First-principles data

an O vacancy with added 2 H near the interface of amorphous HfO2 on amorphous SiO2, 5.5 Å into the amorphous HfO2 from interface 1
functional: DFT (r2SCAN)
remark: one site in one model; the passivant doesn't stay bonded at the defect; this method missed its lab check
r(O-H) at charge +4: 0.966 Å
harmonic O-H stretch wavenumber, charge state +4: 3748 1/cm
anharmonic O–H stretch-mode frequency at charge state +4: 3576 1/cm
harmonic vibrational frequency of the O-D stretch, charge +4: 2729 1/cm
anharmonic O-D stretch wavenumber at charge state +4: 2636 1/cm

Sn on Ga's site with added H near the interface of amorphous Al2O3 on amorphous InGaZnO4, 2.5 Å into the amorphous InGaZnO4 from interface 2
functional: DFT (r2SCAN)
remark: one site in one model; this method missed its lab check
r(O-H) at charge +2: 0.970 Å
harmonic O-H stretch wavenumber, charge state +2: 3666 1/cm
anharmonic O–H stretch-mode frequency at charge state +2: 3474 1/cm
harmonic vibrational frequency of the O-D stretch, charge +2: 2669 1/cm
anharmonic O-D stretch wavenumber at charge state +2: 2566 1/cm

an O vacancy with added 2 H near the interface of amorphous ZrO2 on amorphous SiO2, 0.3 Å into the amorphous ZrO2 from interface 1
functional: DFT (r2SCAN)
remark: one site in one model; the passivant doesn't stay bonded at the defect; this method missed its lab check
r(O-H) at charge +4: 0.964 Å
harmonic O-H stretch wavenumber, charge state +4: 3785 1/cm
anharmonic O–H stretch-mode frequency at charge state +4: 3619 1/cm
harmonic vibrational frequency of the O-D stretch, charge +4: 2755 1/cm
anharmonic O-D stretch wavenumber at charge state +4: 2667 1/cm

Ge dangling bond (backed by three O) with added OH near the interface of GeO2 on Ge(001), within non-crystalline GeO2, 3.6 Å from interface no. 2
functional: DFT (r2SCAN)
remark: one site in one model; this method missed its lab check
r(O-H) at charge 0: 0.972 Å
harmonic O-H stretch wavenumber, charge state 0: 3574 1/cm
anharmonic O–H stretch-mode frequency at charge state 0: 3338 1/cm
harmonic vibrational frequency of the O-D stretch, charge 0: 2602 1/cm
anharmonic O-D stretch wavenumber at charge state 0: 2477 1/cm